underdense amorphous InGaZnO4 of density 5.24 g/cm³, O atom (bonded to 2 Ga and 1 Zn; 3.34 Å from the defect) at an O vacancy (charge 0; the missing O was bonded to 1 In and 2 Zn; nearest metals In at 1.7 Å, Zn at 1.7 Å, Zn at 2.9 Å, Ga at 3.1 Å and Ga at 3.3 Å)
functional: r2SCAN
remark: not checked against measurements; a learned potential made the glass; with the core hole its sign may differ
initial-state O 1s binding-energy shift (relative to its element's mean in the defect-free film): 0.04 eV
initial-state O 1s binding-energy shift (relative to the same atom without the defect): 0.02 eV

amorphous InZnO_x (In/Zn = 2/1), O atom (bonded to 3 In and 1 Zn; 3.46 Å from the defect) at interstitial H (charge +1; as a hydroxyl; nearest metals Zn at 2.3 Å, In at 2.6 Å, In at 2.6 Å, Zn at 2.6 Å and In at 2.9 Å)
functional: r2SCAN
remark: not checked against measurements; a learned potential made the glass; without the cell's charged background, about 0.2 eV higher per unit of positive charge; with the core hole its sign may differ
initial-state O 1s binding-energy shift (relative to its element's mean in the defect-free film): 0.33 eV
initial-state O 1s binding-energy shift (relative to the same atom without the defect): 0.05 eV

amorphous indium gallium zinc oxide with an atomic ratio of In:Ga:Zn = 1:3:2, O atom (of a hydroxyl; neighbours Ga at 1.97 Å (which has 4 O), Zn at 2.00 Å (4 O), Zn at 2.08 Å (4 O); H at 1.013 Å; 1.01 Å from the defect) at interstitial H (charge +1; as a hydroxyl; nearest metals Ga at 2.5 Å, Zn at 2.6 Å, Zn at 2.6 Å, Zn at 2.7 Å and Zn at 2.7 Å)
functional: r2SCAN
remark: not checked against measurements; a learned potential made the glass; without the cell's charged background, about 0.2 eV higher per unit of positive charge; with the core hole its sign may differ
initial-state O 1s binding-energy shift (relative to its element's mean in the defect-free film): 1.22 eV
initial-state O 1s binding-energy shift (relative to the same atom without the defect): 1.72 eV